Relaxed structures from a DFT study of a neutral Te atom on Si's site in clean Si(001)-2×1, strained by +3.0% in its plane

They can include metastable forms and reference structures, such as a clean host or a free molecule. Learned potentials proposed many of the starting structures, and made any amorphous part.

A slab (H32Si223Te), relaxed in r2SCAN+rVV10 with the first 64 atoms held:
256
Lattice="15.836 0 0 0 15.836 0 0 0 30" pbc="T T F"
H 1.154 1.98 6
H 2.805 1.98 6
H 5.113 1.98 6
H 6.764 1.98 6
H 9.072 1.98 6
H 10.723 1.98 6
H 13.031 1.98 6
H 14.682 1.98 6
H 1.154 5.939 6
H 2.805 5.939 6
H 5.113 5.939 6
H 6.764 5.939 6
H 9.072 5.939 6
H 10.723 5.939 6
H 13.031 5.939 6
H 14.682 5.939 6
H 1.154 9.898 6
H 2.805 9.898 6
H 5.113 9.898 6
H 6.764 9.898 6
H 9.072 9.898 6
H 10.723 9.898 6
H 13.031 9.898 6
H 14.682 9.898 6
H 1.154 13.857 6
H 2.805 13.857 6
H 5.113 13.857 6
H 6.764 13.857 6
H 9.072 13.857 6
H 10.723 13.857 6
H 13.031 13.857 6
H 14.682 13.857 6
Si 0 1.98 6.942
Si 3.959 1.98 6.942
Si 7.918 1.98 6.942
Si 11.877 1.98 6.942
Si 0 5.939 6.942
Si 3.959 5.939 6.942
Si 7.918 5.939 6.942
Si 11.877 5.939 6.942
Si 0 9.898 6.942
Si 3.959 9.898 6.942
Si 7.918 9.898 6.942
Si 11.877 9.898 6.942
Si 0 13.857 6.942
Si 3.959 13.857 6.942
Si 7.918 13.857 6.942
Si 11.877 13.857 6.942
Si 0 0 8.273
Si 3.959 0 8.273
Si 7.918 0 8.273
Si 11.877 0 8.273
Si 0 3.959 8.273
Si 3.959 3.959 8.273
Si 7.918 3.959 8.273
Si 11.877 3.959 8.273
Si 0 7.918 8.273
Si 3.959 7.918 8.273
Si 7.918 7.918 8.273
Si 11.877 7.918 8.273
Si 0 11.877 8.273
Si 3.959 11.877 8.273
Si 7.918 11.877 8.273
Si 11.877 11.877 8.273
Si 1.98 0 9.597
Si 5.939 0 9.604
Si 9.898 0 9.597
Si 13.856 0 9.603
Si 1.979 3.958 9.597
Si 5.938 3.958 9.604
Si 9.897 3.958 9.597
Si 13.856 3.958 9.604
Si 1.98 7.918 9.597
Si 5.939 7.918 9.604
Si 9.898 7.918 9.597
Si 13.857 7.918 9.604
Si 1.979 11.878 9.597
Si 5.939 11.878 9.604
Si 9.897 11.878 9.597
Si 13.856 11.878 9.604
Si 1.979 1.979 10.923
Si 5.939 1.979 10.936
Si 9.898 1.979 10.923
Si 13.856 1.978 10.935
Si 1.978 5.938 10.922
Si 5.939 5.938 10.935
Si 9.899 5.938 10.922
Si 13.856 5.938 10.935
Si 1.978 9.898 10.922
Si 5.939 9.898 10.935
Si 9.899 9.898 10.922
Si 13.856 9.898 10.935
Si 1.979 13.857 10.923
Si 5.939 13.857 10.936
Si 9.898 13.857 10.923
Si 13.856 13.857 10.935
Si 0.006 1.977 12.257
Si 3.951 1.978 12.257
Si 7.926 1.977 12.257
Si 11.87 1.978 12.257
Si 0.007 5.938 12.257
Si 3.95 5.937 12.255
Si 7.927 5.937 12.255
Si 11.87 5.938 12.257
Si 0.007 9.898 12.257
Si 3.95 9.9 12.255
Si 7.927 9.899 12.255
Si 11.87 9.899 12.257
Si 0.007 13.859 12.257
Si 3.951 13.858 12.257
Si 7.927 13.859 12.257
Si 11.87 13.859 12.257
Si 0.007 0 13.589
Si 3.944 0 13.587
Si 7.927 0 13.589
Si 11.865 0 13.588
Si 0.008 3.957 13.583
Si 3.949 3.958 13.585
Si 7.934 3.957 13.583
Si 11.873 3.958 13.585
Si 0.004 7.918 13.586
Si 3.941 7.918 13.58
Si 7.93 7.918 13.582
Si 11.867 7.918 13.584
Si 0.008 11.878 13.583
Si 3.949 11.879 13.585
Si 7.934 11.878 13.583
Si 11.873 11.879 13.585
Si 1.976 0 14.942
Si 5.934 0 14.89
Si 9.896 0 14.943
Si 13.853 0 14.893
Si 1.977 3.948 14.934
Si 9.904 3.949 14.935
Si 5.944 3.95 14.885
Si 13.86 3.957 14.894
Si 1.974 7.918 14.937
Si 5.934 7.918 14.877
Si 9.897 7.918 14.937
Si 13.852 7.918 14.895
Si 1.977 11.887 14.934
Si 5.944 11.886 14.885
Si 9.904 11.887 14.935
Si 13.86 11.879 14.894
Si 5.939 1.977 16.211
Si 13.857 1.978 16.212
Si 5.939 5.939 16.19
Si 13.855 5.938 16.211
Si 5.939 9.897 16.191
Si 13.855 9.898 16.212
Si 5.939 13.859 16.211
Si 13.857 13.858 16.212
Si 1.976 1.977 16.285
Si 9.902 1.977 16.286
Si 1.957 5.931 16.268
Si 9.919 5.932 16.269
Si 1.957 9.904 16.268
Si 9.919 9.904 16.269
Si 1.976 13.859 16.285
Si 9.902 13.858 16.286
Si 3.991 5.885 17.541
Si 7.886 5.893 17.543
Si 3.991 9.949 17.541
Si 7.885 9.945 17.542
Si 3.998 1.972 17.573
Si 7.88 1.97 17.573
Si 11.919 1.978 17.579
Si 15.796 1.976 17.579
Si 11.92 5.933 17.586
Si 15.79 5.934 17.583
Si 11.92 9.902 17.587
Si 15.79 9.902 17.583
Si 3.998 13.863 17.573
Si 7.879 13.866 17.573
Si 11.919 13.857 17.579
Si 15.796 13.86 17.579
Si 3.811 7.917 18.742
Si 8.098 7.919 18.754
Si 4.027 -0.001 18.91
Si 7.891 0 18.917
Si 11.948 0 18.909
Si 15.804 0 18.911
Si 3.976 3.94 18.919
Si 7.863 3.943 18.912
Si 11.916 3.954 18.912
Si 15.763 3.954 18.908
Si 11.959 7.917 18.911
Si 15.776 7.918 18.905
Si 3.976 11.895 18.919
Si 7.862 11.894 18.913
Si 11.916 11.882 18.912
Si 15.764 11.882 18.908
Si 2.004 0 20.122
Si 9.928 0.001 20.129
Si 1.945 3.946 20.133
Si 9.882 3.944 20.124
Si 1.945 11.89 20.133
Si 9.882 11.893 20.125
Si 1.947 7.918 20.157
Si 9.967 7.918 20.181
Si 5.915 3.897 20.34
Si 5.915 11.938 20.34
Si 5.962 0 20.351
Si 13.881 0 20.351
Si 13.836 3.955 20.358
Te 5.96 7.918 20.383
Si 13.875 7.918 20.368
Si 13.837 11.881 20.358
Si 1.981 1.969 21.419
Si 9.901 1.974 21.418
Si 1.978 5.92 21.416
Si 9.892 5.907 21.424
Si 1.979 9.917 21.415
Si 9.892 9.93 21.424
Si 1.981 13.868 21.419
Si 9.9 13.864 21.418
Si 13.86 1.975 21.73
Si 13.862 5.933 21.734
Si 13.862 9.902 21.733
Si 13.86 13.862 21.73
Si 5.943 1.952 21.755
Si 5.942 13.885 21.756
Si 5.925 5.695 21.921
Si 5.925 10.14 21.921
Si 3.827 1.876 22.934
Si 11.758 1.882 22.924
Si 0.125 2.064 22.926
Si 8.055 2.068 22.934
Si 0.131 5.848 22.936
Si 11.753 5.995 22.924
Si 11.753 9.839 22.924
Si 0.132 9.981 22.934
Si 0.124 13.775 22.925
Si 8.055 13.77 22.934
Si 3.827 13.961 22.935
Si 11.758 13.953 22.924
Si 8.085 5.808 22.982
Si 3.781 6.019 22.975
Si 3.781 9.816 22.976
Si 8.084 10.029 22.983
Si 1.007 0.001 23.615
Si 8.932 0.001 23.609
Si 2.938 3.931 23.636
Si 10.882 3.936 23.63
Si 1.011 7.914 23.624
Si 8.867 7.919 23.637
Si 2.942 11.905 23.639
Si 10.883 11.899 23.628
Si 11.107 7.918 24.2
Si 3.233 0.001 24.306
Si 11.158 0 24.281
Si 8.654 3.92 24.349
Si 0.708 3.95 24.291
Si 0.711 11.883 24.279
Si 8.655 11.918 24.348
Si 3.242 7.917 24.355

A slab (H32Si223Te), relaxed in r2SCAN+rVV10 with the first 64 atoms held:
256
Lattice="15.836 0 0 0 15.836 0 0 0 30" pbc="T T F"
H 1.154 1.98 6
H 2.805 1.98 6
H 5.113 1.98 6
H 6.764 1.98 6
H 9.072 1.98 6
H 10.723 1.98 6
H 13.031 1.98 6
H 14.682 1.98 6
H 1.154 5.939 6
H 2.805 5.939 6
H 5.113 5.939 6
H 6.764 5.939 6
H 9.072 5.939 6
H 10.723 5.939 6
H 13.031 5.939 6
H 14.682 5.939 6
H 1.154 9.898 6
H 2.805 9.898 6
H 5.113 9.898 6
H 6.764 9.898 6
H 9.072 9.898 6
H 10.723 9.898 6
H 13.031 9.898 6
H 14.682 9.898 6
H 1.154 13.857 6
H 2.805 13.857 6
H 5.113 13.857 6
H 6.764 13.857 6
H 9.072 13.857 6
H 10.723 13.857 6
H 13.031 13.857 6
H 14.682 13.857 6
Si 0 1.98 6.942
Si 3.959 1.98 6.942
Si 7.918 1.98 6.942
Si 11.877 1.98 6.942
Si 0 5.939 6.942
Si 3.959 5.939 6.942
Si 7.918 5.939 6.942
Si 11.877 5.939 6.942
Si 0 9.898 6.942
Si 3.959 9.898 6.942
Si 7.918 9.898 6.942
Si 11.877 9.898 6.942
Si 0 13.857 6.942
Si 3.959 13.857 6.942
Si 7.918 13.857 6.942
Si 11.877 13.857 6.942
Si 0 0 8.273
Si 3.959 0 8.273
Si 7.918 0 8.273
Si 11.877 0 8.273
Si 0 3.959 8.273
Si 3.959 3.959 8.273
Si 7.918 3.959 8.273
Si 11.877 3.959 8.273
Si 0 7.918 8.273
Si 3.959 7.918 8.273
Si 7.918 7.918 8.273
Si 11.877 7.918 8.273
Si 0 11.877 8.273
Si 3.959 11.877 8.273
Si 7.918 11.877 8.273
Si 11.877 11.877 8.273
Si 1.979 0 9.596
Si 5.939 0 9.605
Si 9.897 0 9.597
Si 13.856 0 9.605
Si 1.98 3.959 9.597
Si 5.939 3.959 9.605
Si 9.898 3.959 9.597
Si 13.856 3.959 9.605
Si 1.979 7.918 9.595
Si 5.939 7.918 9.604
Si 9.897 7.918 9.596
Si 13.856 7.918 9.604
Si 1.98 11.877 9.597
Si 5.939 11.877 9.605
Si 9.898 11.877 9.597
Si 13.856 11.877 9.605
Si 1.979 1.978 10.921
Si 5.939 1.979 10.937
Si 9.898 1.979 10.922
Si 13.856 1.979 10.937
Si 1.979 5.94 10.921
Si 5.939 5.939 10.935
Si 9.898 5.939 10.921
Si 13.857 5.939 10.935
Si 1.979 9.896 10.92
Si 5.939 9.897 10.935
Si 9.898 9.897 10.921
Si 13.857 9.897 10.935
Si 1.979 13.858 10.921
Si 5.939 13.857 10.937
Si 9.898 13.857 10.922
Si 13.856 13.857 10.936
Si 0.008 1.979 12.257
Si 3.95 1.978 12.256
Si 7.928 1.979 12.258
Si 11.868 1.979 12.258
Si 0.008 5.94 12.256
Si 3.95 5.941 12.255
Si 7.927 5.939 12.256
Si 11.869 5.94 12.256
Si 0.009 9.896 12.255
Si 3.95 9.896 12.255
Si 7.927 9.897 12.256
Si 11.869 9.897 12.256
Si 0.008 13.857 12.257
Si 3.95 13.858 12.256
Si 7.928 13.856 12.258
Si 11.868 13.857 12.258
Si 0.014 0 13.587
Si 3.95 0 13.587
Si 7.934 0 13.587
Si 11.868 0 13.589
Si 0.012 3.96 13.582
Si 3.942 3.96 13.579
Si 7.927 3.96 13.585
Si 11.863 3.961 13.583
Si 0.014 7.918 13.587
Si 3.95 7.918 13.587
Si 7.932 7.918 13.585
Si 11.869 7.918 13.587
Si 0.012 11.875 13.582
Si 3.942 11.876 13.579
Si 7.927 11.875 13.585
Si 11.863 11.876 13.583
Si 1.982 0 14.943
Si 5.943 0 14.888
Si 9.901 0 14.946
Si 13.86 0 14.891
Si 1.978 3.961 14.937
Si 5.93 3.958 14.879
Si 9.895 3.96 14.941
Si 13.855 3.96 14.88
Si 1.982 7.918 14.942
Si 5.944 7.918 14.888
Si 9.901 7.918 14.941
Si 13.859 7.918 14.892
Si 1.978 11.875 14.938
Si 5.93 11.877 14.879
Si 9.895 11.876 14.941
Si 13.856 11.876 14.879
Si 5.935 1.984 16.199
Si 13.861 1.987 16.201
Si 5.934 5.934 16.2
Si 13.86 5.933 16.204
Si 5.934 9.902 16.199
Si 13.861 9.903 16.203
Si 13.861 13.849 16.201
Si 5.934 13.852 16.199
Si 1.981 1.984 16.278
Si 9.898 1.984 16.284
Si 1.981 5.939 16.281
Si 9.897 5.941 16.283
Si 1.981 9.897 16.281
Si 9.897 9.895 16.283
Si 1.981 13.852 16.278
Si 9.898 13.852 16.284
Si 4 1.981 17.569
Si 7.871 1.99 17.565
Si 11.924 1.99 17.567
Si 15.798 1.986 17.568
Si 4.001 5.938 17.572
Si 7.873 5.924 17.566
Si 11.919 5.925 17.572
Si 15.797 5.934 17.571
Si 4.002 9.897 17.572
Si 7.873 9.913 17.566
Si 11.92 9.911 17.571
Si 15.797 9.902 17.572
Si 7.871 13.847 17.564
Si 11.924 13.845 17.567
Si 15.798 13.85 17.568
Si 4 13.854 17.569
Si 7.769 7.918 18.848
Si 3.991 0 18.893
Si 7.83 0 18.874
Si 11.936 -0.001 18.874
Si 15.774 0 18.881
Si 4.036 3.96 18.898
Si 7.872 3.96 18.917
Si 11.957 3.961 18.924
Si 15.808 3.961 18.908
Si 3.993 7.918 18.9
Si 11.986 7.918 18.858
Si 15.772 7.918 18.891
Si 4.037 11.875 18.898
Si 7.872 11.876 18.917
Si 11.957 11.874 18.923
Si 15.809 11.876 18.909
Si 9.882 15.834 20.029
Si 1.953 0 20.099
Si 9.917 3.826 20.099
Si 2.014 3.959 20.111
Si 1.955 7.917 20.105
Si 2.016 11.877 20.111
Si 9.917 12.006 20.1
Si 5.909 0 20.339
Si 13.851 0.001 20.323
Te 9.872 7.92 20.31
Si 5.956 3.953 20.363
Si 13.888 3.956 20.364
Si 5.9 7.918 20.374
Si 13.858 7.919 20.362
Si 5.957 11.882 20.363
Si 13.888 11.881 20.364
Si 9.871 1.876 21.351
Si 1.982 1.975 21.392
Si 1.988 5.941 21.393
Si 1.986 9.894 21.394
Si 1.984 13.861 21.394
Si 9.871 13.955 21.351
Si 5.94 1.969 21.724
Si 13.882 1.962 21.715
Si 5.934 5.929 21.745
Si 13.896 5.939 21.738
Si 5.935 9.907 21.745
Si 13.897 9.898 21.738
Si 5.94 13.867 21.725
Si 13.88 13.875 21.715
Si 9.887 5.223 21.933
Si 9.889 10.604 21.931
Si 11.746 1.973 22.841
Si 11.745 13.861 22.842
Si 0.142 1.874 22.924
Si 8.061 1.855 22.875
Si 3.833 2.063 22.911
Si 3.826 5.846 22.922
Si 0.16 6.041 22.929
Si 0.158 9.796 22.929
Si 3.825 9.99 22.922
Si 3.833 13.769 22.915
Si 0.142 13.962 22.924
Si 8.06 13.979 22.875
Si 11.858 5.971 23.031
Si 7.969 6.058 23.049
Si 7.968 9.777 23.049
Si 11.86 9.865 23.034
Si 10.787 0 23.641
Si 1.008 3.953 23.623
Si 2.955 7.919 23.631
Si 1.009 11.883 23.624
Si 2.952 15.834 23.628
Si 10.858 7.918 23.744
Si 8.697 3.952 23.78
Si 8.699 11.883 23.777
Si 11 3.958 23.921
Si 11.001 11.878 23.924
Si 0.728 -0.001 24.296
Si 8.561 -0.001 24.328
Si 3.231 3.951 24.255
Si 0.731 7.919 24.304
Si 3.232 11.883 24.261
Si 8.609 7.917 24.383

A slab (H32Si223Te), relaxed in r2SCAN+rVV10 with the first 64 atoms held:
256
Lattice="15.836 0 0 0 15.836 0 0 0 30" pbc="T T F"
H 1.154 1.98 6
H 2.805 1.98 6
H 5.113 1.98 6
H 6.764 1.98 6
H 9.072 1.98 6
H 10.723 1.98 6
H 13.031 1.98 6
H 14.682 1.98 6
H 1.154 5.939 6
H 2.805 5.939 6
H 5.113 5.939 6
H 6.764 5.939 6
H 9.072 5.939 6
H 10.723 5.939 6
H 13.031 5.939 6
H 14.682 5.939 6
H 1.154 9.898 6
H 2.805 9.898 6
H 5.113 9.898 6
H 6.764 9.898 6
H 9.072 9.898 6
H 10.723 9.898 6
H 13.031 9.898 6
H 14.682 9.898 6
H 1.154 13.857 6
H 2.805 13.857 6
H 5.113 13.857 6
H 6.764 13.857 6
H 9.072 13.857 6
H 10.723 13.857 6
H 13.031 13.857 6
H 14.682 13.857 6
Si 0 1.98 6.942
Si 3.959 1.98 6.942
Si 7.918 1.98 6.942
Si 11.877 1.98 6.942
Si 0 5.939 6.942
Si 3.959 5.939 6.942
Si 7.918 5.939 6.942
Si 11.877 5.939 6.942
Si 0 9.898 6.942
Si 3.959 9.898 6.942
Si 7.918 9.898 6.942
Si 11.877 9.898 6.942
Si 0 13.857 6.942
Si 3.959 13.857 6.942
Si 7.918 13.857 6.942
Si 11.877 13.857 6.942
Si 0 0 8.273
Si 3.959 0 8.273
Si 7.918 0 8.273
Si 11.877 0 8.273
Si 0 3.959 8.273
Si 3.959 3.959 8.273
Si 7.918 3.959 8.273
Si 11.877 3.959 8.273
Si 0 7.918 8.273
Si 3.959 7.918 8.273
Si 7.918 7.918 8.273
Si 11.877 7.918 8.273
Si 0 11.877 8.273
Si 3.959 11.877 8.273
Si 7.918 11.877 8.273
Si 11.877 11.877 8.273
Si 1.979 0 9.596
Si 5.939 0 9.605
Si 9.897 0 9.597
Si 13.856 0 9.605
Si 1.98 3.959 9.597
Si 5.939 3.959 9.605
Si 9.898 3.959 9.597
Si 13.857 3.959 9.605
Si 1.979 7.918 9.595
Si 5.939 7.918 9.604
Si 9.897 7.918 9.596
Si 13.856 7.918 9.604
Si 1.98 11.877 9.597
Si 5.939 11.877 9.605
Si 9.898 11.877 9.597
Si 13.857 11.877 9.605
Si 1.979 1.978 10.921
Si 5.938 1.979 10.937
Si 9.897 1.979 10.922
Si 13.857 1.979 10.937
Si 1.98 5.94 10.92
Si 5.938 5.939 10.935
Si 9.897 5.939 10.921
Si 13.857 5.939 10.935
Si 1.98 9.896 10.92
Si 5.938 9.897 10.935
Si 9.897 9.897 10.921
Si 13.857 9.897 10.935
Si 1.979 13.857 10.921
Si 5.938 13.857 10.937
Si 9.897 13.857 10.922
Si 13.857 13.857 10.936
Si 0.009 1.978 12.257
Si 3.95 1.979 12.257
Si 7.927 1.979 12.258
Si 11.868 1.979 12.258
Si 0.009 5.94 12.256
Si 3.95 5.941 12.256
Si 7.926 5.939 12.256
Si 11.869 5.94 12.255
Si 0.009 9.896 12.256
Si 3.95 9.896 12.256
Si 7.926 9.897 12.256
Si 11.869 9.897 12.255
Si 0.009 13.857 12.257
Si 3.95 13.858 12.257
Si 7.927 13.856 12.258
Si 11.868 13.858 12.258
Si 0.014 0 13.588
Si 3.948 0 13.588
Si 7.931 0 13.587
Si 11.868 0 13.589
Si 0.013 3.96 13.581
Si 3.942 3.961 13.58
Si 7.926 3.96 13.585
Si 11.864 3.961 13.583
Si 0.015 7.918 13.587
Si 3.949 7.918 13.587
Si 7.93 7.918 13.585
Si 11.87 7.918 13.586
Si 0.014 11.875 13.581
Si 3.942 11.876 13.581
Si 7.926 11.875 13.585
Si 11.864 11.876 13.583
Si 1.982 0 14.945
Si 5.941 0 14.889
Si 9.9 0 14.943
Si 13.86 0 14.892
Si 1.978 3.961 14.94
Si 5.93 3.958 14.881
Si 9.895 3.96 14.938
Si 13.857 3.959 14.879
Si 1.982 7.918 14.944
Si 5.942 7.918 14.889
Si 9.9 7.918 14.937
Si 13.861 7.918 14.89
Si 1.978 11.875 14.94
Si 5.93 11.878 14.881
Si 9.895 11.876 14.938
Si 13.857 11.877 14.879
Si 5.93 1.983 16.2
Si 13.864 1.987 16.201
Si 5.929 5.935 16.201
Si 13.866 5.933 16.201
Si 5.929 9.901 16.201
Si 13.866 9.903 16.201
Si 13.864 13.849 16.201
Si 5.93 13.853 16.201
Si 1.981 1.984 16.281
Si 9.896 1.984 16.28
Si 1.981 5.938 16.284
Si 9.897 5.941 16.279
Si 1.981 9.898 16.284
Si 9.897 9.895 16.279
Si 1.981 13.852 16.281
Si 9.897 13.852 16.281
Si 3.998 1.981 17.575
Si 7.87 1.989 17.561
Si 11.924 1.99 17.562
Si 15.798 1.986 17.572
Si 3.999 5.937 17.579
Si 7.873 5.923 17.563
Si 11.922 5.923 17.562
Si 15.798 5.935 17.576
Si 3.999 9.898 17.579
Si 7.873 9.914 17.563
Si 11.922 9.912 17.562
Si 15.798 9.902 17.577
Si 7.87 13.848 17.561
Si 11.924 13.845 17.562
Si 3.998 13.854 17.575
Si 15.798 13.851 17.572
Si 7.758 7.918 18.843
Si 12.003 7.917 18.843
Si 3.986 0 18.897
Si 7.826 0 18.871
Si 11.941 0 18.868
Si 15.784 0 18.887
Si 4.024 3.959 18.908
Si 7.863 3.959 18.914
Si 11.959 3.962 18.916
Si 15.811 3.961 18.911
Si 3.986 7.918 18.906
Si 15.783 7.918 18.897
Si 4.024 11.876 18.908
Si 7.864 11.878 18.914
Si 11.96 11.873 18.916
Si 15.812 11.876 18.911
Si 9.883 0 20.018
Si 1.958 0 20.118
Si 9.915 3.833 20.085
Si 2.006 3.958 20.131
Si 1.959 7.918 20.128
Si 2.007 11.878 20.132
Si 9.916 12.002 20.085
Si 5.907 0 20.335
Si 13.853 0.001 20.321
Te 9.879 7.919 20.28
Si 5.951 3.954 20.364
Si 13.886 3.956 20.358
Si 5.897 7.918 20.373
Si 13.862 7.918 20.36
Si 5.951 11.882 20.364
Si 13.886 11.881 20.358
Si 9.868 1.883 21.339
Si 9.868 13.952 21.339
Si 1.982 1.974 21.407
Si 1.984 5.94 21.409
Si 1.983 9.896 21.408
Si 1.982 13.862 21.408
Si 5.924 1.965 21.723
Si 13.895 1.965 21.711
Si 5.916 5.933 21.744
Si 13.907 5.935 21.734
Si 5.916 9.903 21.745
Si 13.907 9.901 21.734
Si 5.923 13.871 21.724
Si 13.894 13.872 21.711
Si 9.877 5.245 21.912
Si 9.879 10.588 21.911
Si 11.753 1.975 22.829
Si 11.753 13.861 22.829
Si 0.145 1.879 22.934
Si 8.053 1.855 22.864
Si 3.826 2.063 22.925
Si 3.817 5.849 22.934
Si 0.159 6.036 22.942
Si 0.158 9.798 22.941
Si 3.816 9.988 22.935
Si 3.826 13.774 22.927
Si 0.144 13.958 22.933
Si 8.053 13.98 22.864
Si 11.855 5.961 23.018
Si 7.957 6.068 23.046
Si 7.958 9.767 23.045
Si 11.856 9.874 23.019
Si 2.953 0.001 23.619
Si 10.768 0 23.618
Si 1.01 3.954 23.607
Si 2.951 7.919 23.621
Si 1.005 11.882 23.609
Si 8.688 3.958 23.774
Si 10.846 7.918 23.774
Si 8.691 11.877 23.771
Si 10.98 3.958 23.874
Si 10.982 11.878 23.874
Si 0.724 0 24.312
Si 8.556 -0.001 24.313
Si 3.235 3.952 24.285
Si 0.724 7.918 24.324
Si 3.232 11.885 24.285
Si 8.581 7.918 24.403
